With HSE06//r²SCAN+rVV10, we obtain for the reaction HF(g) → HF(surface, split or whole) on initially bare wurtzite ZnO(10-10), after adsorbing 0.7 HF per nm² (1.34 nm² cell) (remark: not checked against measurements) a mean energy of reaction for building up this coverage from zero of -1.33 eV. Calculations on the reaction OH(surface) + 1/2 Cl2(g) → Cl(surface) + 1/2 O2(g) + 1/2 H2(g) on hydroxylated MgO(111) with 3.3 of its 13.1 bridging OH groups per nm² replaced by Cl (0.92 nm² cell) with HSE06//r²SCAN+rVV10 (remark: not checked against measurements) yield a mean energy of reaction for building up this coverage from zero of 1.42 eV. With RPBE//r²SCAN+rVV10, we obtain for the reaction N(surface) + 1/2 O2(g) → O(surface) + 1/2 N2(g) on initially clean TiN(100) after O-for-N substitution at 1.4 nm⁻² (0.71 nm² cell) (remark: not checked against measurements) a mean energy of reaction for building up this coverage from zero of -2.09 eV. Calculations on the reaction HF(g) → HF(surface, split or whole) on rearranged form of amorphous InGaZnO4 with OH, after adsorbing 5.2 HF per nm² (1.16 nm² cell) with rev-vdW-DF2//r²SCAN+rVV10 (remark: not checked against measurements; a rebuilt layer, which a real surface needn't reach; one patch of a glass that a learned potential made) yield a mean energy of reaction for building up this coverage from zero of -1.14 eV and an interval-averaged reaction energy (coverage from 3.4/nm² to the current coverage) of -0.94 eV. With rev-vdW-DF2//r²SCAN+rVV10, we obtain for the reaction 1/2 Br2(g) → Br(surface) on clean Al(110) surface after uptake of 1.1 Br atoms/nm² (0.90 nm² cell) (remark: r2SCAN+rVV10 missed its lab check) a mean energy of reaction for building up this coverage from zero of -2.03 eV. With RPBE//r²SCAN+rVV10, we obtain for the reaction 1/2 Cl2(g) → Cl(surface) on initially bare β-Si3N4(10-10), after adsorbing 6.0 Cl per nm² (1.32 nm² cell) (remark: not checked against measurements; a rebuilt layer, which a real surface needn't reach) a mean energy of reaction for building up this coverage from zero of -1.83 eV and an interval-averaged reaction energy (coverage from 4.5/nm² to the current coverage) of -0.56 eV. Calculations on the reaction N(g) → N(surface) on clean Cu(100) surface after uptake of 7.9 N atoms/nm² (1.01 nm² cell) with rev-vdW-DF2//r²SCAN+rVV10 (remark: r2SCAN+rVV10 missed its lab check) yield a mean energy of reaction for building up this coverage from zero of -4.80 eV. Calculations on the reaction 1/2 F2(g) → F(surface) on Ru(0001) precovered with 1/4 ML O in hcp hollow sites (2×2) after adsorption of 7.9 F atoms per nm² (1.01 nm² cell) with rev-vdW-DF2//r²SCAN+rVV10 (remark: r2SCAN+rVV10 missed its lab check) yield a mean energy of reaction for building up this coverage from zero of -2.90 eV and an interval-averaged reaction energy (coverage from 4.0/nm² to the current coverage) of -2.83 eV. Calculations on the reaction F(g) → F(surface) on clean W(110) surface after uptake of 14.2 F atoms/nm² (0.85 nm² cell) with r²SCAN+rVV10 (remark: this method missed its lab check) yield a mean energy of reaction for building up this coverage from zero of -5.02 eV. With r²SCAN+rVV10, we obtain for the reaction F(g) → F(surface) on Mo(110) precovered with 0.5 ML O in threefold hollow sites (2×1), with 21.5 F/nm² then adsorbed (1.12 nm² cell) (remark: this method missed its lab check; a rebuilt layer, which a real surface needn't reach) a mean energy of reaction for building up this coverage from zero of -4.45 eV. With rev-vdW-DF2//r²SCAN+rVV10, we obtain for the reaction 1/2 F2(g) → F(surface) on initially bare Si(100), with buckled dimers (p(2×2)), after adsorbing 10.2 F per nm² (1.18 nm² cell) (remark: r2SCAN+rVV10 missed its lab check on metals; a rebuilt layer, which a real surface needn't reach) a mean energy of reaction for building up this coverage from zero of -4.40 eV and an interval-averaged reaction energy (coverage from 8.5/nm² to the current coverage) of -4.03 eV. With rev-vdW-DF2//r²SCAN+rVV10, we obtain for the reaction Br(g) → Br(surface) on initially bare Ge(100), with buckled dimers (p(2×2)), after adsorbing 12.5 Br per nm² (1.28 nm² cell) (remark: r2SCAN+rVV10 missed its lab check on metals; a rebuilt layer, which a real surface needn't reach) a mean energy of reaction for building up this coverage from zero of -2.56 eV. With r²SCAN+rVV10, we obtain for the reaction 1/2 S2(g) → S(surface) on clean Ir(111) surface after uptake of 7.9 S atoms/nm² (0.76 nm² cell) (remark: this method missed its lab check) a mean energy of reaction for building up this coverage from zero of -2.60 eV and an interval-averaged reaction energy (coverage from 5.2/nm² to the current coverage) of -1.32 eV. With HSE06//r²SCAN+rVV10, we obtain for the reaction HF(g) → HF(surface, split or whole) on initially bare bixbyite Y2O3(111), after adsorbing 1.5 HF per nm² (1.94 nm² cell) (remark: not checked against measurements) a mean energy of reaction for building up this coverage from zero of -2.71 eV and an interval-averaged reaction energy (coverage from 0.5/nm² to the current coverage) of -2.67 eV. With r²SCAN+rVV10, we obtain for the reaction H(g) → H(surface) on MoS$_2$ nanosheet one layer thick, carrying 8.6 H adatoms per square nanometre (1.40 nm² cell) (remark: not checked against measurements; a rebuilt layer, which a real surface needn't reach) a mean energy of reaction for building up this coverage from zero of -1.44 eV. Calculations on the reaction O(surface) + 1/2 S2(g) → S(surface) + 1/2 O2(g) on initially clean monoclinic HfO$_2$($\bar{1}$11) with 10.7 O atoms per nm² replaced by S (1.31 nm² cell) with r²SCAN+rVV10 (remark: not checked against measurements; a rebuilt layer, which a real surface needn't reach) yield a mean energy of reaction for building up this coverage from zero of 2.20 eV. Calculations on the reaction 1/2 O2(g) → O(surface) on Cl-passivated Si$_{0.5}$Ge$_{0.5}$(100)-2×1 (1 Cl/dimer atom) at an added O coverage of 19.6 atoms nm⁻² (1.23 nm² cell) with r²SCAN+rVV10 (remark: this method missed its lab check on metals; a rebuilt layer, which a real surface needn't reach; one random arrangement of the alloy) yield a mean energy of reaction for building up this coverage from zero of -3.92 eV and an interval-averaged reaction energy (coverage from 13.1/nm² to the current coverage) of -4.04 eV. Calculations on the reaction O(surface) + 2 HF(g) → 2 F(surface) + H2O(g) on rearranged clean β-Ga$_2$O$_3$(010) following O → 2 F substitution at 2.9 sites/nm² (1.37 nm² cell) with (RPA+rSE)@PBEsol//r²SCAN+rVV10 (remark: not checked against measurements; a rebuilt layer, which a real surface needn't reach) yield a mean energy of reaction for building up this coverage from zero of -2.40 eV. Calculations on the reaction OH(surface) + HF(g) → F(surface) + H2O(g) on hydroxylated bixbyite In$_2$O$_3$(111) [3.4 bridging OH nm⁻², 3.4 OH nm⁻² → F] (1.78 nm² cell) with rev-vdW-DF2//r²SCAN+rVV10 (remark: not checked against measurements) yield a mean energy of reaction for building up this coverage from zero of -0.27 eV and an interval-averaged reaction energy (coverage from 2.3/nm² to the current coverage) of -0.13 eV. With RPBE//r²SCAN+rVV10, we obtain for the reaction Cl(g) → Cl(surface) on initially bare Ni(111), after adsorbing 19.2 Cl per nm² (0.62 nm² cell) (remark: r2SCAN+rVV10 missed its lab check; a lower structure may exist; a rebuilt layer, which a real surface needn't reach; its electronic state is in doubt) a mean energy of reaction for building up this coverage from zero of -2.11 eV. With rev-vdW-DF2//r²SCAN+rVV10, we obtain for the reaction HBr(g) → Br(surface) + 1/2 H2(g) on initially bare RuAl(110), after adsorbing 8.0 Br per nm² (1.00 nm² cell) (remark: r2SCAN+rVV10 missed its lab check; r2SCAN+rVV10's magnetism here may be an artefact) a mean energy of reaction for building up this coverage from zero of -1.53 eV. Calculations on the reaction HF(g) → HF(surface, split or whole) on HF/α-MoO$_3$(010) adsorption system (1.5 molecules nm⁻², initially clean surface) (1.29 nm² cell) with RPA@PBEsol//r²SCAN+rVV10 (remark: not checked against measurements; the slab may be too thin) yield a mean energy of reaction for building up this coverage from zero of -0.23 eV. Calculations on the reaction HF(g) → HF(surface, split or whole) on initially bare anatase TiO2(101), after adsorbing 0.9 HF per nm² (1.16 nm² cell) with RPBE//r²SCAN+rVV10 (remark: not checked against measurements) yield a mean energy of reaction for building up this coverage from zero of -0.70 eV. Calculations on the reaction OH(surface) + 1/2 F2(g) → F(surface) + 1/2 O2(g) + 1/2 H2(g) on GaN(0001) with a mixed termination of 75% Ga–OH and 25% Ga–H$_2$O, after F replaces 5.7 × 10¹⁴ OH per cm² (1.05 nm² cell) with RPBE//r²SCAN+rVV10 (remark: not checked against measurements; the polar slab has an unscreened field; the starting surface has a lower form) yield a mean energy of reaction for building up this coverage from zero of -0.70 eV.